First-principles data

MoNiCs2Se4 (space group Fddd) was studied in r2SCAN+rVV10, where its distance to the next valence band equals 0.00 eV.